DFT results

With r2SCAN, we obtain for interstitial K at the 90° Shockley partial in Si (Fd-3m) (Burgers vector 1/6⟨112⟩, line along ⟨110⟩, glide plane (111), core structure: glide set, with the single-period reconstruction, one defect per 15.4 Å of line) (remark: not checked against measurements) a transition level above the bulk valence band (+1/-1, in the bulk) of 0.56 eV.